Computed values

compound & space group & case & functional & result & experimental value \\
\hline
stannite Cu2CdSnTe4 & - & - & PBE0 & calculated minimum direct band gap 1.244 eV & - \\
ordered ZnS0.5Se0.5 & P3m1, no. 156 & (0001) biaxial strain, ε_∥ = +1%, ε_⊥ = 0 & DD-RSH-CAM & calculated minimum direct band gap 3.079 eV & - \\
Cs5AgCl4 & I4/mmm, no. 139 & - & evGW0@r²SCAN & calculated minimum direct band gap 3.617 eV & - \\
BSiSbN4 & R3 & - & DD-RSH-CAM & calculated minimum direct band gap 5.519 eV & - \\
In2SeI4 & I4/mmm, no. 139 & - & optB88-vdW & calculated minimum direct band gap 0.967 eV & - \\
AlGaAsSb & Cc, no. 9 & - & HISS & calculated minimum direct band gap 2.025 eV & - \\
Ba2SrGa2AsP3 & Cm & - & r²SCAN50+SOC & calculated minimum direct band gap 2.785 eV & - \\
ordered In0.25Ga0.75As & Pmm2, no. 25 & ε_biax = -0.5% in the (010) plane & HISS & calculated minimum direct band gap 1.463 eV; E_strained − E_unstrained 0.604 meV/atom; mean in-plane normal stress in the tension-positive convention -0.825 GPa & In0.25Ga0.75As (alloy, F-43m): band gap 1.18 eV (film, strained on GaAs, optical measurement) \\
ordered ZnTe0.5Se0.5 & Cm, no. 8 & ε_biax = +0.8% in the (001) plane & mBEEF & calculated minimum direct band gap 1.576 eV & unstrained ZnTe0.5Se0.5 (alloy, F-43m): band gap 2.3 eV \\
InAl2PAs2 & I-4m2, no. 119 & - & HSE & calculated minimum direct band gap 2.030 eV & - \\
Y2Se3 & C2/m, no. 12 & - & GGA-PBEsol & calculated minimum direct band gap 1.556 eV & - \\
CdSb-type ZnAs & - & - & GGA-PBEsol & calculated minimum direct band gap 0.656 eV & - \\